Calculated properties

Q: What does DFT (PBEsol) give for a nanosheet of WMoSe₃Te?
A: The formation energy is -0.52 eV atom⁻¹.

Task: estimate the vdW-DF2 result for Sb₂I₂F₁₁ (C2).
Answer: formation energy -1.91 eV atom⁻¹

Q: What does DFT (PBEsol) give for TiNbCl₆ (Fm3̄m)?
A: The formation energy is -1.31 eV atom⁻¹.

Q: What does PBE+U give for CaFe₂Nb₂O₉ (Cmc2₁)?
A: The formation energy is -2.62 eV atom⁻¹.

Task: estimate the PBE+D3(BJ) result for WReSe2Te2 (P-6m2).
Answer: formation energy -0.07 eV atom⁻¹

Q: What does AM05 give for ZnCdGaAl3O8 (R3m) (remark: doubtful: it includes the strain energy of another functional's geometry)?
A: The formation energy is -2.32 eV atom⁻¹.

Q: What does r2SCAN+rVV10 give for TiSnAs₂Se₂ (Imm2) (remark: doubtful: it includes the strain energy of another functional's geometry)?
A: The formation energy is -0.42 eV atom⁻¹.

Task: estimate the DFT (PBEsol) result for SrPbSn (P6₃/mmc).
Answer: formation energy -0.43 eV atom⁻¹

Task: estimate the PET-OMat-S (machine-learned potential) result for WNbAl₁₀ (P312).
Answer: formation energy -0.19 eV atom⁻¹

Q: What does DFT (PBE) give for CaCdF₄ (P4/mmm)?
A: The formation energy is -3.05 eV atom⁻¹.

Task: estimate the DFT (r2SCAN) result for ordered GaSb₀.₇₅P₀.₂₅ (P4̄3m).
Answer: formation energy -0.25 eV atom⁻¹

Task: estimate the DFT (PBEsol) result for W₂MoO₉ (Cmmm).
Answer: formation energy -2.11 eV atom⁻¹